Computed values

AlN [F-43m] / evGW0@r2SCAN / theoretical E_g: 5.16 eV; vs experiment: band gap = 5.34 eV (zincblende)
LaLuCN2O2 [P3m1] / DD-r2SCANH / theoretical E_g: 5.89 eV